| crystal | case | functional | work function [eV] |
|---|---|---|---|
| Tl3Sr | thin film exposing the (111) face, approximately 8 Å thick, with La on the outermost Sr sites | PBEsol | 3.53 |